When an O atom (neighbours Ga at 2.05 Å (which has 6 O), Zn at 2.05 Å (5 O), Ga at 2.09 Å (4 O), In at 2.15 Å (5 O); 2.85 Å from the defect) at an O vacancy (charge 0; the missing O was bonded to 2 Ga and 1 Zn; nearest metals Ga at 1.6 Å, Zn at 1.6 Å, Ga at 1.7 Å, Zn at 3.1 Å and In at 3.3 Å) in InGaZnO4 in the amorphous phase (broadening = 1 eV, energy calibrated to expt. ZnO peak) is calculated with r2SCAN with a full core hole (remark: not checked against measurements; a learned potential made the glass), the cross section at the 1st of 4 maxima in the O K-edge NEXAFS spectrum is 1.08 Mb, the σ_peak (O K-edge, 2nd of 4 peaks) is 0.76 Mb, the oxygen K-edge X-ray absorption cross section at peak 3 of 4 is 0.64 Mb and the O K-edge NEXAFS peak height (absolute cross section, 4th of 4 peaks) is 0.39 Mb. When an O atom (neighbours Ga at 1.87 Å (which has 4 O), Ga at 1.91 Å (4 O), In at 2.22 Å (6 O), In at 2.46 Å (6 O); 2.22 Å from the defect) at an O vacancy (charge +2; the missing O was bonded to 1 In and 2 Ga; nearest metals Ga at 2.0 Å, In at 2.1 Å, Ga at 2.3 Å, Zn at 2.7 Å and In at 3.4 Å) in amorphous mixed oxide of indium, gallium and zinc in the atomic proportions 3:1:1 (broadening = 1 eV, energy calibrated to expt. ZnO peak) is calculated with r2SCAN with half a core hole (remark: not checked against measurements; a learned potential made the glass), the cross section at the 1st of 2 maxima in the O K-edge NEXAFS spectrum is 1.30 Mb and the σ_peak (O K-edge, 2nd of 2 peaks) is 1.23 Mb. When an O atom (neighbours Ga at 1.85 Å (which has 4 O), Zn at 1.99 Å (5 O), In at 2.19 Å (6 O)) in amorphous In-Ga-Zn oxide (In:Ga:Zn = 2:1:2) (defect-free, quenched sample 3, 1 eV broadening, energy scale calibrated to ZnO's measured peak) is calculated with LAK with a full core hole on r2SCAN geometries (remark: not checked against measurements; a learned potential made the glass), the cross section at the 1st of 3 maxima in the O K-edge NEXAFS spectrum is 1.07 Mb, the σ_peak (O K-edge, 2nd of 3 peaks) is 0.60 Mb and the oxygen K-edge X-ray absorption cross section at peak 3 of 3 is 0.38 Mb. When an O atom (of a hydroxyl; neighbours Ga at 1.89 Å (which has 4 O), Zn at 2.10 Å (4 O); H at 0.970 Å; 0.97 Å from the defect) at interstitial H (charge +1; as a hydroxyl; nearest metals Ga at 2.3 Å, Zn at 2.4 Å, Ga at 3.3 Å, Zn at 3.3 Å and Zn at 3.4 Å) in amorphous In-Ga-Zn oxide (In:Ga:Zn = 1:3:2) (1 eV broadening, energy scale calibrated to ZnO's measured peak) is calculated with r2SCAN with a full core hole (remark: not checked against measurements; a learned potential made the glass), the cross section at the 1st of 2 maxima in the O K-edge NEXAFS spectrum is 1.89 Mb and the σ_peak (O K-edge, 2nd of 2 peaks) is 0.49 Mb. When an O atom (neighbours Ga at 1.84 Å (which has 4 O), Ga at 1.89 Å (6 O), Ga at 1.90 Å (5 O)) in Ga2O3 in the amorphous phase (undefected host, quenched structure no. 4, broadening width 1 eV, energies corrected to reproduce the experimental peak in ZnO) is calculated with r2SCAN with a full core hole (remark: not checked against measurements; a learned potential made the glass), the cross section at the 1st of 4 maxima in the O K-edge NEXAFS spectrum is 1.19 Mb, the σ_peak (O K-edge, 2nd of 4 peaks) is 0.83 Mb, the oxygen K-edge X-ray absorption cross section at peak 3 of 4 is 0.72 Mb and the O K-edge NEXAFS peak height (absolute cross section, 4th of 4 peaks) is 0.63 Mb. When the mean spectrum of 32 random O atoms in amorphous mixed oxide of indium, gallium and zinc in the atomic proportions 5:1:6 (defects: none, broadening: 1 eV, energy calibration: ZnO peak (expt.)) is calculated with LAK with a full core hole on r2SCAN geometries (remark: not checked against measurements; a learned potential made the glass), the oxygen K-shell absorption cross-section σ at the spectrum's only peak is 0.89 Mb. When an O atom (neighbours Ga at 1.84 Å (which has 4 O), In at 2.09 Å (5 O), In at 2.14 Å (6 O)) in amorphous mixed oxide of indium, gallium and zinc in the atomic proportions 5:1:3 (undefected host, quenched structure no. 2, broadening width 1 eV, energies corrected to reproduce the experimental peak in ZnO) is calculated with r2SCAN with a full core hole (remark: not checked against measurements; a learned potential made the glass), the cross section at the 1st of 3 maxima in the O K-edge NEXAFS spectrum is 1.15 Mb, the σ_peak (O K-edge, 2nd of 3 peaks) is 0.95 Mb and the oxygen K-edge X-ray absorption cross section at peak 3 of 3 is 0.63 Mb. When an O atom (neighbours Ga at 1.81 Å (which has 4 O), Ga at 1.87 Å (4 O), Ga at 1.91 Å (4 O); 2.42 Å from the defect) at an O vacancy (charge +2; the missing O was bonded to 2 In and 2 Ga; nearest metals Ga at 2.3 Å, In at 2.3 Å, Ga at 2.6 Å, In at 2.6 Å and In at 3.4 Å) in amorphous mixed oxide of indium, gallium and zinc in the atomic proportions 4:2:3 (broadening = 1 eV, energy calibrated to expt. ZnO peak) is calculated with LAK with a full core hole on r2SCAN geometries (remark: not checked against measurements; a learned potential made the glass), the cross section at the 1st of 3 maxima in the O K-edge NEXAFS spectrum is 1.28 Mb, the σ_peak (O K-edge, 2nd of 3 peaks) is 1.06 Mb and the oxygen K-edge X-ray absorption cross section at peak 3 of 3 is 0.34 Mb.